InGaZnO4 quenched into the amorphous state at 270 K ps⁻¹, Ga atom (neighbours O at 1.84, 1.86, 2.01 and 2.13 Å; H at 1.65 Å; nearest metal Zn at 3.00 Å; 1.65 Å from the defect) at an O vacancy holding two H (charge +2; as one H on metal and a hydroxyl; the missing O was bonded to 2 In, 1 Ga and 1 Zn; nearest metals Ga at 1.7 Å, Zn at 2.2 Å, In at 2.3 Å, In at 2.3 Å and In at 3.7 Å); LAK ΔSCF on r²SCAN geometries (remark: not checked against measurements; a learned potential made the glass; without the cell's charged background, about 0.2 eV higher per unit of positive charge); Ga 2p core-level binding energy shift relative to the Ga average in the defect-free film: 0.67 eV
ZB gallium arsenide, interstitial As (As_i), charge +1, atom: Ga with 4 As at 2.45 to 2.51 Å, 4.2 Å from the defect; PBEsol ΔSCF on r²SCAN geometries (remark: such values missed their lab check, which had only other elements; one k-point can split like atoms by about 0.3 eV); Ga 2p binding energy shift with respect to the pristine bulk: 0.27 eV